Computed values

r²SCAN predicts that Pd2ZrTe4 [Cmcm] has a bare plasma frequency ω_pl of 1.85 eV, an RMS Fermi velocity of 3.55 ×10⁵ m/s, a figure of merit ρ_0λ of 54.7 ×10⁻¹⁶ Ω m², a lowest Drude plasma frequency of 1.57 eV, a largest intraband plasma frequency of 2.18 eV and a resistivity–mean free path product along the best axis of 38.4 ×10⁻¹⁶ Ω m².
r²SCAN predicts that Sc₆SbAs₃S₂ [C2/m, No. 12] has a bare plasma frequency ω_pl of 3.89 eV, an RMS Fermi velocity of 6.22 ×10⁵ m/s, a figure of merit ρ_0λ of 20.9 ×10⁻¹⁶ Ω m², a lowest Drude plasma frequency of 3.76 eV, a largest intraband plasma frequency of 4.01 eV and a resistivity–mean free path product along the best axis of 20.0 ×10⁻¹⁶ Ω m².
r²SCAN predicts that AuPd₄Ca₅ [P4/mmm, No. 123] has a bare plasma frequency ω_pl of 4.60 eV, an RMS Fermi velocity of 6.86 ×10⁵ m/s, a figure of merit ρ_0λ of 18.6 ×10⁻¹⁶ Ω m², a lowest Drude plasma frequency of 4.38 eV, a largest intraband plasma frequency of 4.71 eV and a resistivity–mean free path product along the best axis of 17.5 ×10⁻¹⁶ Ω m².
r²SCAN predicts that Mg2Ag3Ge [P63/mmc] has a bare plasma frequency ω_pl of 4.96 eV, an RMS Fermi velocity of 8.77 ×10⁵ m/s, a figure of merit ρ_0λ of 18.1 ×10⁻¹⁶ Ω m², a lowest Drude plasma frequency of 4.16 eV, a largest intraband plasma frequency of 6.28 eV and a resistivity–mean free path product along the best axis of 11.6 ×10⁻¹⁶ Ω m².
r²SCAN predicts that PdRhMgGe [F4̄3m, No. 216] has a bare plasma frequency ω_pl of 5.74 eV, an RMS Fermi velocity of 5.33 ×10⁵ m/s and a figure of merit ρ_0λ of 8.64 ×10⁻¹⁶ Ω m².
r²SCAN predicts that AuRhTa₂ [P4mm, No. 99] has a bare plasma frequency ω_pl of 4.25 eV, an RMS Fermi velocity of 4.74 ×10⁵ m/s, a figure of merit ρ_0λ of 13.6 ×10⁻¹⁶ Ω m², a lowest Drude plasma frequency of 2.63 eV, a largest intraband plasma frequency of 4.86 eV and a resistivity–mean free path product along the best axis of 10.5 ×10⁻¹⁶ Ω m².
r²SCAN gives Sr2Mg5Ga3 [P-4m2] a bare plasma frequency ω_pl of 4.65 eV, an RMS Fermi velocity of 7.21 ×10⁵ m/s, a figure of merit ρ_0λ of 17.5 ×10⁻¹⁶ Ω m², a lowest Drude plasma frequency of 2.51 eV, a largest intraband plasma frequency of 5.41 eV and a resistivity–mean free path product along the best axis of 13.0 ×10⁻¹⁶ Ω m².
r²SCAN gives MgPd2As [Cmcm] a bare plasma frequency ω_pl of 4.52 eV, an RMS Fermi velocity of 6.51 ×10⁵ m/s, a figure of merit ρ_0λ of 16.6 ×10⁻¹⁶ Ω m², a lowest Drude plasma frequency of 3.67 eV, a largest intraband plasma frequency of 5.37 eV and a resistivity–mean free path product along the best axis of 12.6 ×10⁻¹⁶ Ω m².
r²SCAN gives GaTi₂Si₃ [Amm2, No. 38] a bare plasma frequency ω_pl of 3.50 eV, an RMS Fermi velocity of 4.59 ×10⁵ m/s, a figure of merit ρ_0λ of 21.2 ×10⁻¹⁶ Ω m², a lowest Drude plasma frequency of 2.70 eV, a largest intraband plasma frequency of 4.52 eV and a resistivity–mean free path product along the best axis of 14.4 ×10⁻¹⁶ Ω m².
r²SCAN predicts that Pd₇As₂Te [I4/mmm, No. 139] has a bare plasma frequency ω_pl of 4.03 eV, an RMS Fermi velocity of 4.73 ×10⁵ m/s, a figure of merit ρ_0λ of 15.5 ×10⁻¹⁶ Ω m², a lowest Drude plasma frequency of 1.78 eV, a largest intraband plasma frequency of 4.77 eV and a resistivity–mean free path product along the best axis of 11.1 ×10⁻¹⁶ Ω m².
r2SCAN+rVV10 gives RhY₆As₂ [P6̄2m, No. 189] a bare plasma frequency ω_pl of 2.01 eV, an RMS Fermi velocity of 3.18 ×10⁵ m/s, a figure of merit ρ_0λ of 40.9 ×10⁻¹⁶ Ω m², a lowest Drude plasma frequency of 1.37 eV, a largest intraband plasma frequency of 2.90 eV and a resistivity–mean free path product along the best axis of 21.1 ×10⁻¹⁶ Ω m².
r²SCAN gives Al₂Pt₆Ca₃ [Im3̄m, No. 229] a bare plasma frequency ω_pl of 3.75 eV, an RMS Fermi velocity of 5.51 ×10⁵ m/s, a figure of merit ρ_0λ of 20.4 ×10⁻¹⁶ Ω m² and a current spin polarization of 7 %.
r²SCAN predicts that Hf2TaAl [P4/mmm] has a bare plasma frequency ω_pl of 4.46 eV, an RMS Fermi velocity of 4.09 ×10⁵ m/s, a figure of merit ρ_0λ of 10.7 ×10⁻¹⁶ Ω m², a lowest Drude plasma frequency of 2.89 eV, a largest intraband plasma frequency of 5.07 eV and a resistivity–mean free path product along the best axis of 8.51 ×10⁻¹⁶ Ω m².
r²SCAN predicts that YbPd5Al2 [I4/mmm] has a bare plasma frequency ω_pl of 3.75 eV, an RMS Fermi velocity of 2.67 ×10⁵ m/s, a figure of merit ρ_0λ of 15.3 ×10⁻¹⁶ Ω m², a lowest Drude plasma frequency of 3.37 eV, a largest intraband plasma frequency of 3.93 eV and a resistivity–mean free path product along the best axis of 14.8 ×10⁻¹⁶ Ω m².
r²SCAN predicts that Al₃Ni₄Si [R3, No. 146] has a bare plasma frequency ω_pl of 4.13 eV, an RMS Fermi velocity of 5.68 ×10⁵ m/s, a figure of merit ρ_0λ of 17.0 ×10⁻¹⁶ Ω m², a lowest Drude plasma frequency of 4.05 eV, a largest intraband plasma frequency of 4.28 eV and a resistivity–mean free path product along the best axis of 15.6 ×10⁻¹⁶ Ω m².
r²SCAN predicts that AlW₂Ge₃ [P4mm, No. 99] has a bare plasma frequency ω_pl of 3.61 eV, an RMS Fermi velocity of 4.73 ×10⁵ m/s, a figure of merit ρ_0λ of 18.5 ×10⁻¹⁶ Ω m², a lowest Drude plasma frequency of 2.42 eV, a largest intraband plasma frequency of 4.07 eV and a resistivity–mean free path product along the best axis of 14.6 ×10⁻¹⁶ Ω m².
r²SCAN gives HgBa₂F₈ [Immm, No. 71] a bare plasma frequency ω_pl of 0.86 eV, an RMS Fermi velocity of 0.75 ×10⁵ m/s, a figure of merit ρ_0λ of 75.3 ×10⁻¹⁶ Ω m², a lowest Drude plasma frequency of 0.12 eV, a largest intraband plasma frequency of 1.47 eV and a resistivity–mean free path product along the best axis of 29.7 ×10⁻¹⁶ Ω m².
r²SCAN gives IrRh₄Y₂B₄ [Fmmm, No. 69] a bare plasma frequency ω_pl of 3.10 eV, an RMS Fermi velocity of 4.12 ×10⁵ m/s, a figure of merit ρ_0λ of 22.6 ×10⁻¹⁶ Ω m², a lowest Drude plasma frequency of 2.72 eV, a largest intraband plasma frequency of 3.70 eV and a resistivity–mean free path product along the best axis of 16.8 ×10⁻¹⁶ Ω m².
r²SCAN gives Ga₃Zn₂Ag₂ [C2/m, No. 12] a bare plasma frequency ω_pl of 7.34 eV, an RMS Fermi velocity of 11.5 ×10⁵ m/s, a figure of merit ρ_0λ of 11.1 ×10⁻¹⁶ Ω m², a lowest Drude plasma frequency of 5.60 eV, a largest intraband plasma frequency of 8.12 eV and a resistivity–mean free path product along the best axis of 9.38 ×10⁻¹⁶ Ω m².
r²SCAN predicts that Al₂CdAu₅ [Immm, No. 71] has a bare plasma frequency ω_pl of 6.78 eV, an RMS Fermi velocity of 10.5 ×10⁵ m/s, a figure of merit ρ_0λ of 11.8 ×10⁻¹⁶ Ω m², a lowest Drude plasma frequency of 6.34 eV, a largest intraband plasma frequency of 7.06 eV and a resistivity–mean free path product along the best axis of 10.5 ×10⁻¹⁶ Ω m².
r2SCAN+rVV10 predicts that Cd₄RbAs₂P [R3̄m, No. 166] has a bare plasma frequency ω_pl of 0.47 eV, an RMS Fermi velocity of 2.91 ×10⁵ m/s, a figure of merit ρ_0λ of 766 ×10⁻¹⁶ Ω m², a lowest Drude plasma frequency of 0.16 eV, a largest intraband plasma frequency of 0.57 eV and a resistivity–mean free path product along the best axis of 552 ×10⁻¹⁶ Ω m².
r²SCAN gives Zn₃Ni₂Zr₂ [C2/m, No. 12] a bare plasma frequency ω_pl of 3.69 eV, an RMS Fermi velocity of 3.72 ×10⁵ m/s, a figure of merit ρ_0λ of 15.0 ×10⁻¹⁶ Ω m², a lowest Drude plasma frequency of 2.91 eV, a largest intraband plasma frequency of 4.60 eV and a resistivity–mean free path product along the best axis of 10.7 ×10⁻¹⁶ Ω m².
r²SCAN predicts that Pt₈La₃Sb [R3m, No. 160] has a bare plasma frequency ω_pl of 2.38 eV, an RMS Fermi velocity of 2.97 ×10⁵ m/s, a figure of merit ρ_0λ of 28.1 ×10⁻¹⁶ Ω m², a lowest Drude plasma frequency of 2.17 eV, a largest intraband plasma frequency of 2.48 eV and a resistivity–mean free path product along the best axis of 25.4 ×10⁻¹⁶ Ω m².
r²SCAN predicts that Zr₃Mg₂Sc₃ [Immm, No. 71] has a bare plasma frequency ω_pl of 1.86 eV, an RMS Fermi velocity of 2.43 ×10⁵ m/s, a figure of merit ρ_0λ of 38.6 ×10⁻¹⁶ Ω m², a lowest Drude plasma frequency of 1.40 eV, a largest intraband plasma frequency of 2.18 eV and a resistivity–mean free path product along the best axis of 29.2 ×10⁻¹⁶ Ω m².
r²SCAN gives Mg2Rh5ZnSi2 [P4/mbm] a bare plasma frequency ω_pl of 2.84 eV, an RMS Fermi velocity of 4.15 ×10⁵ m/s, a figure of merit ρ_0λ of 29.2 ×10⁻¹⁶ Ω m², a lowest Drude plasma frequency of 2.11 eV, a largest intraband plasma frequency of 3.91 eV and a resistivity–mean free path product along the best axis of 15.7 ×10⁻¹⁶ Ω m².
r²SCAN predicts that Mg₄Sr₃Ba₂ [P3̄m1, No. 164] has a bare plasma frequency ω_pl of 2.52 eV, an RMS Fermi velocity of 3.21 ×10⁵ m/s, a figure of merit ρ_0λ of 27.1 ×10⁻¹⁶ Ω m², a lowest Drude plasma frequency of 2.38 eV, a largest intraband plasma frequency of 2.79 eV and a resistivity–mean free path product along the best axis of 21.8 ×10⁻¹⁶ Ω m².
r²SCAN gives ScCr2C2 [Fddd] a bare plasma frequency ω_pl of 2.20 eV, an RMS Fermi velocity of 2.33 ×10⁵ m/s, a figure of merit ρ_0λ of 26.1 ×10⁻¹⁶ Ω m², a lowest Drude plasma frequency of 1.73 eV, a largest intraband plasma frequency of 2.67 eV and a resistivity–mean free path product along the best axis of 19.7 ×10⁻¹⁶ Ω m².
r²SCAN predicts that Mo4Fe3 [P6/mmm] has a bare plasma frequency ω_pl of 3.33 eV, an RMS Fermi velocity of 2.45 ×10⁵ m/s, a figure of merit ρ_0λ of 12.2 ×10⁻¹⁶ Ω m², a lowest Drude plasma frequency of 3.17 eV, a largest intraband plasma frequency of 3.41 eV and a resistivity–mean free path product along the best axis of 11.6 ×10⁻¹⁶ Ω m².
r²SCAN predicts that RhIrAsO6 [P-31c] has a bare plasma frequency ω_pl of 1.55 eV, an RMS Fermi velocity of 1.63 ×10⁵ m/s, a figure of merit ρ_0λ of 35.6 ×10⁻¹⁶ Ω m², a lowest Drude plasma frequency of 1.20 eV, a largest intraband plasma frequency of 1.70 eV and a resistivity–mean free path product along the best axis of 29.9 ×10⁻¹⁶ Ω m².
r²SCAN gives Ga₂Zn₂Cu₂Sc [C2/m, No. 12] a bare plasma frequency ω_pl of 5.12 eV, an RMS Fermi velocity of 7.30 ×10⁵ m/s, a figure of merit ρ_0λ of 14.4 ×10⁻¹⁶ Ω m², a lowest Drude plasma frequency of 4.58 eV, a largest intraband plasma frequency of 5.45 eV and a resistivity–mean free path product along the best axis of 12.7 ×10⁻¹⁶ Ω m².
r²SCAN gives CeLiGe₂ [Pnma, No. 62] a bare plasma frequency ω_pl of 1.73 eV, an RMS Fermi velocity of 3.03 ×10⁵ m/s, a figure of merit ρ_0λ of 53.3 ×10⁻¹⁶ Ω m², a lowest Drude plasma frequency of 1.33 eV, a largest intraband plasma frequency of 2.30 eV and a resistivity–mean free path product along the best axis of 32.4 ×10⁻¹⁶ Ω m².
r²SCAN gives Ca3Al11 [Immm] a bare plasma frequency ω_pl of 4.41 eV, an RMS Fermi velocity of 6.76 ×10⁵ m/s, a figure of merit ρ_0λ of 18.6 ×10⁻¹⁶ Ω m², a lowest Drude plasma frequency of 3.87 eV, a largest intraband plasma frequency of 5.00 eV and a resistivity–mean free path product along the best axis of 15.6 ×10⁻¹⁶ Ω m².